DFT results

OH⁻ formation from FeO(OH)2 by gas-phase DEA with loss of neutral FeO(OH); B2GP-PLYP-D3(BJ)//ωB97X-D3(BJ) (remark: not checked against measurements; the double hybrid and the other functionals disagree; spin-contaminated; a ground state's spin is unsure); 0 K thermochemical threshold energy 0.15 eV
beta-silicon nitride [P63/m, no. 176], vacancy–O defect pair (VN–ON), lowest-energy state along the hop path; r²SCAN (remark: a rival form or path lies close; the pair may not be bound; not checked against measurements); Ω_rel for q = +2 with E_F at the valence-band maximum -2.0 Å3; ΔV_rel (q = +2, E_F = E_C) 2.6 Å3